LAK gives cubic Y3ScO (Pm-3m) a density of electronic states g(E) within roughly 0.4 eV on either side of the Fermi level of 1.230 states/eV per atom.

DFT-HSE06 predicts that orthorhombic SrLiIn4Pd2 (Immm) has a lowest optical-branch frequency at the BZ center (negative for an imaginary mode) of 70.87 cm⁻¹.